DFT results

Within MACE-MPA-0 (machine-learned potential), a neutral Ge monovacancy (V$_{\mathrm{Ge}}$) (4-fold site) in NbNiGe$_2$ (#129) (32-site supercell, all Δμ = 0 relative to the elemental phases) is found to have an E$_f$ of 2.69 eV.
Al-site Ge (Ge$_{\mathrm{Al}}$) (10-fold site) in Al$_3$FeSi$_2$ (#60) (sublattice concentration 1/12) was studied in r2SCAN+rVV10 (remark: doubtful: it includes the strain energy of another functional's geometry), where its substitution energy equals 0.76 eV.
Within r2SCAN+D3(BJ), Ge substituting for Sn (site 1 of 3) in Sn5S8Se2 (P-3m1) (1 in 15) is found to have an a-axis length of 3.677 Å, a lattice constant c of 30.03 Å, an average of the 6 shortest interatomic distances from the doping site of 2.458 Å and a per-atom volume change ΔV/V$_0$ of -0.883 %.
N-site C (C$_{\mathrm{N}}$) (next to 2 Al, 1 Ga and 3 Sc) in AlGa$_3$Sc$_2$N$_6$ (#12) (sublattice concentration 1/18) was studied in HSE06 hybrid DFT (remark: doubtful: it includes the strain energy of another functional's geometry), where its substitution energy equals 4.43 eV.
Within PET-OMAD-S (machine-learned potential), Ta-site Na (Na$_{\mathrm{Ta}}$) in Pd$_2$Ta (#71) (sublattice concentration 1/9) is found to have a substitution energy of 2.33 eV.
The (001) surface of Pt$_4$Sr$_3$Ge$_2$ (#12) (film 8.5 angstroms in thickness) was studied in HSE06 hybrid DFT (remark: doubtful: it includes the strain energy of another functional's geometry), where its surface formation energy equals 0.81 J/m².
Br-site Se (Se$_{\mathrm{Br}}$) in YClBr$_2$ (#12) (sublattice concentration 1/16) was studied in RS-DDH, where its calculated HOMO-LUMO gap equals 3.406 eV, its net spin magnetic moment per cell equals 1 μ_B and its maximum spin magnetic moment on a single atom equals 0.707 μ_B.
The (100) surface of Ni$_2$Pt$_3$Co$_3$ (#71) (film 7.3 angstroms in thickness) was studied in HSE06 hybrid DFT, where its density of states within about 0.2 eV of the Fermi energy equals 0.281 states/eV per atom, its near-E$_F$ spin polarization equals -19.99 % and its maximum spin magnetic moment on a single atom equals 2.366 μ_B.
Within DFT (PBEsol), the (110) surface of PtCoFe (#107) (film 3.8 angstroms in thickness) is found to have a magnetic moment per atom of 1.80 Bohr magnetons per atom.
Within DFT-LDA, P-site Te (Te$_{\mathrm{P}}$) (6-fold site) in Mo$_2$P$_3$ (#187) (sublattice concentration 1/21) (remark: doubtful: it includes the strain energy of another functional's geometry) is found to have a substitution energy of 3.27 eV.
The (100) surface of Sc2Zn2Sn (P4/mbm) (13.6 Å film) was studied in DFT (PBEsol), where its density of states within about 0.2 eV of the Fermi energy equals 0.725 states/eV per atom.
Pd-site Fe (Fe$_{\mathrm{Pd}}$) in PdPbF$_4$ (#140) (sublattice concentration 1/4) was studied in DD-RSH-CAM, where its calculated HOMO-LUMO gap equals 4.618 eV, its net spin magnetic moment per cell equals 4 μ_B and its maximum spin magnetic moment on a single atom equals 3.683 μ_B.
The (110) surface of RhTa$_5$ (#123) (film 9.2 angstroms in thickness) was studied in r2SCAN+D3(BJ)-ATM, where its density of states within about 0.2 eV of the Fermi energy equals 0.935 states/eV per atom.
Neutral interstitial Zr (Zr$_{\mathrm{i}}$) in V$_2$Zr$_3$Ge$_3$ (#193) (32-site supercell, all Δμ = 0 relative to the elemental phases) was studied in rMS-RPBEl (remark: doubtful: it includes the strain energy of another functional's geometry), where its E$_f$ equals 3.75 eV.
Within HSE06 hybrid DFT, neutral Sc on the Ag site (Sc$_{\mathrm{Ag}}$) in AgPdSc$_2$ (#123) (32-site supercell, all Δμ = 0 relative to the elemental phases) (remark: doubtful: it includes the strain energy of another functional's geometry) is found to have an E$_f$ of 1.24 eV.
Within HSE06 hybrid DFT, Ti-site Ge (Ge$_{\mathrm{Ti}}$) in AlTi$_3$ (#194) (sublattice concentration 1/18) is found to have a calculated HOMO-LUMO gap of 0.159 eV.